Calculated properties

zinc-blende GaAs (F-43m), Zn on Ga's site next to a vacancy of As, in its lowest form at each charge by HSE06 => lowest principal value of the elastic dipole (positive if it expands the crystal) (charge +2, Fermi level at the valence band top) 7.5 eV, middle principal value of the elastic dipole (positive if it expands the crystal) (charge +2, Fermi level at the valence band top) 10.5 eV, highest principal value of the elastic dipole (positive if it expands the crystal) (charge +2, Fermi level at the valence band top) 10.5 eV
N on O's site near the interface of amorphous SiO2 on amorphous InGaZnO4, 6.5 Å into the amorphous InGaZnO4 from interface 1 by HSE06 (remark: one site in one model; the glass itself may hold the carrier; includes a wider rearrangement of the stack; an unsure charge correction; this method missed its lab check) => transition level above valence band of amorphous InGaZnO4 (+4/-1) 2.29 eV
reaction Hf(MeCp)2(NH)* → Hf(MeCp)(NH)* + (MeCp)* on Hf/N-terminated HfN(100) by rev-vdW-DF2 => Hf-C distance in the transition state (breaking bond) 3.11 Å, magnitude of the transition state's imaginary frequency (rigid slab) 73 cm-1, net Bader charge on the adsorbate in the transition state -0.97 e, zero-point correction to the forward barrier 0.03 eV
individual Zr adatom at the Rh(111) B-step with triangular microfacets by RPBE (remark: the same calculation in r2SCAN+rVV10 missed its lab check on barriers) => hopping barrier on the upper terrace 0.267 eV, hopping barrier along the step's foot 0.280 eV, barrier for descending the step by a hop, from its upper edge 0.872 eV, Ehrlich-Schwoebel barrier by a hop (descent saddle less terrace saddle) 0.755 eV, barrier for descending the step by exchange, from its upper edge 0.238 eV, Ehrlich-Schwoebel barrier by exchange (descent saddle less terrace saddle) 0.121 eV
a single Ti adatom at a B step (with a triangular microfacet) of Pt(111) by PBEsol (remark: the same calculation in r2SCAN+rVV10 missed its lab check on barriers; the adatom is metastable, as it's lower once it enters or rearranges the surface) => hopping barrier on the upper terrace 0.254 eV, hopping barrier along the step's foot 0.378 eV, barrier for descending the step by a hop, from its upper edge 0.739 eV, Ehrlich-Schwoebel barrier by a hop (descent saddle less terrace saddle) 0.634 eV, barrier for descending the step by exchange, from its upper edge 0.144 eV, Ehrlich-Schwoebel barrier by exchange (descent saddle less terrace saddle) 0.038 eV
Mg-doped Σ9 (114)[11̄0] symmetric tilt grain boundary of fcc Ir, substituting for Ir 0.8 Å from the boundary plane, one solute atom per 1.25 nm² by r2SCAN (remark: this method missed its lab check) => segregation energy from a substitutional site in bulk Ir (negative if bound) -0.36 eV
Hf(NMe2)4 adsorbed on AlN(0001), with OH on three in four of the top Al atoms and H2O on the rest, coverage 1.00 per nm², reacted: HfC8H26N4 (with H2 from the surface, on O), 1 C-H bond opened and 1 N-H bond formed by RPBE-D3//r2SCAN+rVV10 (remark: not checked against measurements; the slab has an unscreened polarization field; the surface is metastable, as it has a lower form; other products may be lower) => reactive adsorption energy from the gas (negative if exothermic) -1.98 eV
amorphous In-Ga-Zn oxide (In:Ga:Zn = 1:1:2), In atom (bonded to 5 O; 3.66 Å from the defect) at an O vacancy (charge +2; the missing O was bonded to 4 Zn; nearest metals Zn at 1.9 Å, Zn at 2.2 Å, Zn at 2.4 Å, Zn at 2.7 Å and Zn at 2.9 Å) by HSE06 on r2SCAN geometries (remark: such values missed their lab check, which had only other elements; a learned potential made the glass) => quadrupole coupling C_Q of ¹¹⁵In 221 MHz
amorphous In-Ga oxide (In:Ga = 1:5), O atom (bonded to 2 In and 1 Ga; 2.61 Å from the defect) at an O vacancy holding one H (charge -1; as H on metal; the missing O was bonded to 1 In and 2 Ga; nearest metals Ga at 1.6 Å, In at 1.7 Å, Ga at 2.2 Å, Ga at 3.3 Å and In at 3.4 Å) by r2SCAN (remark: not checked against measurements; a learned potential made the glass; metals trap two of the electrons, and in HSE06 such forms are almost never as stable as charge +1; includes a lasting rearrangement of the glass; without the cell's charged background, about 0.2 eV higher per unit of positive charge; with the core hole its sign may differ) => initial-state O 1s binding-energy shift (relative to its element's mean in the defect-free film) -0.35 eV, initial-state O 1s binding-energy shift (relative to the same atom without the defect) -0.32 eV
HfO₂ (No. 29), Sc_{Hf}–Si_{Hf}, in its lowest form at each charge by HSE06 (remark: the supercell may bias an open shell's anisotropy; not checked against measurements) => lowest principal value of the elastic dipole (positive if it expands the crystal) (charge -2, Fermi level at the valence band top) 2.5 eV, middle principal value of the elastic dipole (positive if it expands the crystal) (charge -2, Fermi level at the valence band top) 7.1 eV, highest principal value of the elastic dipole (positive if it expands the crystal) (charge -2, Fermi level at the valence band top) 10.5 eV
Pca2_1 Hf₀.₅Zr₀.₅O₂ (101) slab in vacuum (4 cation layers), polar axis c, Hf and Zr in alternate planes, with 3 H2O taken up on each face and 1 × (H⁺ taken off on the positive face and H⁺ added on the negative face) per 37 Å² cell by LDA on r2SCAN+rVV10 geometries (remark: not checked against measurements; the bare film is only metastable) => energy change from the bare film (per cell, taking up H2O, negative if favorable) -10.863 eV
individual Rh adatom at the Al(111) B-step with triangular microfacets by transition-state theory on RPBE with r2SCAN+rVV10's prefactor (remark: the same calculation in r2SCAN+rVV10 missed its lab check on barriers; the adatom is metastable, as it's lower once it enters or rearranges the surface; the prefactor is assumed, and may be tenfold off; only a scale, as the barrier is under 3 kT) => rate per path of hopping on the terrace (400 °C) 1.8e+11 s⁻¹
interstitial H in amorphous In-Ti oxide (In:Ti = 5:1), 155-atom sample no. 1 by DD-PBE0 (remark: a learned potential made the glass; not checked against measurements) => transition level below conduction band (+1/-1, between each charge's most stable site, counting only the hydride at -1) -0.61 eV, transition level below conduction band (+1/-1, between each charge's most stable site) -0.15 eV
the aqueous cleavage of the Si-O bond of Si(CH3)F2-OSiH3 (a cluster model of a low-k organosilicate) by HF, 3 further explicit waters, etchant at 1 mol/L, associative path by r2SCAN-D4/SMD//B3LYP-D4 (remark: this method missed its lab check) => Gibbs energy of the product complex relative to the separated reactants (25 °C) 30.8 kJ/mol
overall reaction WCl₆(g) + 3 CH₃CH₂OH(g) → W(s) + 3 CH₃CHO(g) + 6 HCl(g) by rev-vdW-DF2 (remark: this method missed its lab check, putting depositions too far uphill) => electronic reaction energy 3.92 eV, reaction free energy with each gas at 1 bar (200 °C) -0.39 eV, reaction free energy with each gas at 1 bar (300 °C) -1.11 eV, reaction free energy with each gas at 1 bar (400 °C) -1.85 eV
AlCTi₂ (No. 194), V_Ti–Ar complex by RPBE on rescaled r2SCAN geometries (remark: not checked against measurements; the lone vacancy reconstructs, with one Al atom moved from its own site to a site of Ti) => log10 of the vacancies per host atom needed to trap half of the Ar (100 °C) -50.7, log10 of the vacancies per host atom needed to trap half of the Ar (400 °C) -28.6, log10 of the vacancies per host atom needed to trap half of the Ar (800 °C) -18.3
tetragonal GeO₂, Ga_{Ge}–Hᵢ, charge 0 by r2SCAN (remark: such values missed their lab check) => initial-state O 1s binding-energy shift from the perfect crystal (one atom 2.7 Å from the defect's centre, the lower in value of 2 sorts there) -0.31 eV, initial-state O 1s binding-energy shift from the perfect crystal (one atom 2.7 Å from the defect's centre, the higher in value of 2 sorts there) 0.08 eV, initial-state Ge 2p binding-energy shift from the perfect crystal (one atom 2.8 Å from the defect's centre, the lower in value of 2 sorts there) 0.01 eV, initial-state Ge 2p binding-energy shift from the perfect crystal (one atom 2.8 Å from the defect's centre, the higher in value of 2 sorts there) 0.23 eV, initial-state O 1s binding-energy shift from the perfect crystal (one atom 2.9 Å from the defect's centre) 0.19 eV, initial-state O 1s binding-energy shift from the perfect crystal (one atom 3.0 Å from the defect's centre) -0.48 eV
AlCTa₂ (No. 194), V_C–F complex, F next to 3 Ta and 3 Al by r2SCAN (remark: not checked against measurements; a site further from the vacancy may bind it more) => binding energy of interstitial F to the vacancy (positive if they attract, without zero-point energy) -0.87 eV, binding energy of interstitial F to the vacancy (positive if they attract, with zero-point energy) -0.90 eV
α-Al₂O₃ (No. 167), Hf_{Al}–Hᵢ, net spin 0 μB at charge +2 and 1 μB at charge +1, in a metastable form at charge +2 by HISS (remark: one charge is never the lowest (negative U); the pair isn't bound at some charges; such values missed their lab check) => relaxation energy (charge +2, from the geometry of charge +1) 5.19 eV, relaxation energy (charge +1, from the geometry of charge +2) 2.19 eV
gas-phase oxidative addition Pt(acac)2 + CH4 → PtH(acac)2(CH3), acac: acetylacetonate by PW6B95-D3(BJ)//ωB97X-D3(BJ) (remark: the same calculation in ωB97M-V missed its lab check on transition metals' reaction enthalpies) => reaction enthalpy at 298 K 77.0 kJ/mol
interstitial Ni in amorphous Ta₂O₅, charge +3, Fermi level at mid-gap, mean over cells' lowest sites by DD-PBE0 on r2SCAN geometries (remark: not checked against measurements; a learned potential made the glass) => solution energy (against a free Ni atom) -3.49 eV
bare Ta(110), surface Ta atom (bonded to 10 Ta, and to 3 C of the adsorbate; 0.1 Å below the adsorbate-free surface's top heavy atom) beside reacted hexafluorobutadiene (split into 4 × F (on Ta) and C4F2 (on Ta)), coverage 0.81 per nm² by PBEsol ΔSCF on r2SCAN+rVV10 geometries (remark: its lab check passed, but had no case like this; other products may be lower) => core-level Ta 4f7/2 binding energy (from the Fermi level, calibrated to one measured line) 21.91 eV, core-level Ta 4f7/2 binding-energy shift (relative to the substrate's own line) 0.34 eV
polar orthorhombic (Pca21) HfO2 with Mg on 3.12% of the cation sites and Mo on 3.12% of the cation sites, stress-free, one quasi-random Hf30MgMoO64 cell by LDA (remark: not checked against measurements) => calculated band gap (counting any defect levels) 1.71 eV
amorphous oxide of In and Ga in the atomic ratio 3:1, O atom (neighbours In at 2.10 Å (which has 5 O), In at 2.18 Å (5 O), In at 2.35 Å (5 O), In at 2.38 Å (5 O); 2.6 Å from the defect) at an O vacancy holding two H (charge 0; as two H on metals; the missing O was bonded to 4 In; nearest metals In at 2.2 Å, In at 2.2 Å, In at 2.2 Å, In at 2.4 Å and In at 3.7 Å) by r2SCAN ΔSCF (remark: not checked against measurements; a learned potential made the glass) => core-level O 1s binding-energy shift (relative to its element's mean in the defect-free film) -0.10 eV